Simulation summary

| Crystal | Space group | Case | Method | Remark | Result |
|---|---|---|---|---|---|
| Sc3Ta5B18 | No. 155 | - | r2SCAN | - | volumetric mass density 8.28 g/cm^3; cohesive energy 7.08 eV/atom; DOS at the Fermi level 0.156 per eV per atom |
| Mg2HgCdS4 | No. 160 | temperature: 300, mass of: Hg, mass: 112.4 | Boltzmann equation in PET-MAD, on a structure that the potential relaxed and DFT didn't, with Hg's mass set to 112.4 | - | relative coherence contribution to the lattice thermal conductivity at 300 K (BTE, machine-learned potential, mass of one element modified) 3.66 %; relative contribution of four-phonon processes to the scattering of heat-carrying modes at 300 K, from the Boltzmann transport equation with a machine-learned potential and one element's atomic mass modified 18.9 %; mean free path Λ_50 at which the normalized cumulative κ_lat reaches 0.5 (BTE with an ML potential, one element's mass modified, T = 300 K) 14.9 nm; κ_lat(300 K) along the a axis from the BTE with MLIP force constants and mass substitution on one element 5.29 W m-1 K-1; b-axis lattice thermal conductivity κ_lat at 300 K with mass substitution on one element (machine-learned interatomic potential, phonon BTE) 5.29 W m-1 K-1; c-axis lattice thermal conductivity κ_l at T = 300 K from Boltzmann transport with a machine-learning force field (MLFF) and a modified mass for one atomic species 1.32 W m-1 K-1 |
| CrRh3O6 | No. 7 | - | Boltzmann equation in r²SCAN | without scattering by spins | κ_L anisotropy (max/min) at 300 K from the r²SCAN phonon BTE 1.22; minimum principal component of κ_ph(300 K) from the BTE at the r²SCAN level 45.88 W m-1 K-1; average lattice thermal conductivity at 300 K (r2SCAN) 51.7 W m-1 K-1 |
| Ti2V8O15 | C2/c | - | r2SCAN | - | formation energy per atom -2.80 eV/atom |